1. SnGe3C2 (P3m1, No. 156), -0.8% biaxial strain parallel to (0001): r2SCAN meta-GGA a 3.581 Å, lattice parameter c 9.058 Å, ρ 5.955 g cm⁻³, mean nearest-neighbour (NN) spacing 2.045 Å, shortest Sn nearest-neighbour distance 2.203 Å, maximum first-shell bond length around tin 2.203 Å
2. BaCu2 (P6/mmm): DFT (PBEsol) a 4.302 Å, lattice parameter c 4.380 Å, ρ 6.254 g cm⁻³, mean nearest-neighbour (NN) spacing 2.760 Å